Ge3Si3N8 (space group P-6) was studied in DFT-LDA (remark: doubtful), where its hole effective mass (harmonic mean over directions) equals 3.986 m_e.
Li2ZnSnSe4 (space group I-4) (+2% biaxial strain in the (001) plane, other dimensions held) was studied in optB88-vdW, where its hole effective mass (harmonic mean over directions) equals 0.428 m_e, its elastic strain energy equals 4.298 meV/atom and its ⟨σ∥⟩ (tension positive) equals 1.294 GPa.
LaY2ScO6 (lanthanum yttrium scandium oxide) (space group No. 156) was studied in DFT (PBE) (remark: doubtful), where its hole effective mass (harmonic mean over directions) equals 1.547 m_e.
Within PBE+SOC, a sheet of CaHCl is found to have a hole effective mass (harmonic mean over directions) of 6.464 m_e.
As1 Ba1 I1 Pb1 (space group No. 25) was studied in revTPSS (remark: doubtful: the gap is so narrow that the bands may be inverted), where its hole effective mass (harmonic mean over directions) equals 0.853 m_e.
Within DFT (PBE), baddeleyite-type TaNO (-2.4% [001] uniaxial strain) (remark: doubtful) is found to have a hole effective mass (harmonic mean over directions) of 1.202 m_e.
Within PBE+D3(BJ), high quartz (silicon dioxide) (remark: doubtful) is found to have a hole effective mass (harmonic mean over directions) of 2.806 m_e.
Within DFT (PBEsol), K3TaNb2O9 (space group P4/mmm) (+2.25% shear strain between [001] and [110]) (remark: doubtful) is found to have a hole effective mass (harmonic mean over directions) of 1.558 m_e.